When Ga substituting for Si (next to 4 Co) in Co3NiSi8 [Pmmm] (1 in 16) is calculated with GGA-PBE, the energy of substitution is 0.6 eV.